We ran DFT-PBEsol on the band of the bend of GeH bonded to Ge and two Si (2 modes per cell) at the reacting site after the step SiH3CH3(g) → SiH2CH3* + H* (at the two atoms of one dimer (bare Ge and bare Ge)) on otherwise H-terminated Si(001)-2×1 (simulation cell of 2.4 nm²) (remark: not checked against measurements; the product may have lower forms) and found that its out-of-plane IR intensity per cell is 0.5 km/mol.
When the band of the bend of OH bonded to Si (the higher in wavenumber of 2 such; one mode per cell) at the reacting site before the step O-SiH2I* + H2O → O-SiH2(OH)* + HI (earlier: SiH2I2 binds at O-H and loses I as HI) on α-cristobalite SiO2(101) surface with 4.9 single silanol groups per nm² (simulation cell of 1.6 nm²) is calculated with DFT-PBEsol (remark: not checked against measurements), the out-of-plane IR intensity per cell is 50 km/mol.